DFT results

According to PET-MAD-S 1.6 (machine-learned potential), HfZn$_{3}$AlGa$_{2}$ [C2/m, no. 12] (C2/m ordering, 33% unlike pairs) has an energy measured from that of the C2/m ordering with an unlike-pair fraction of 67% of 2.941 meV atom⁻¹.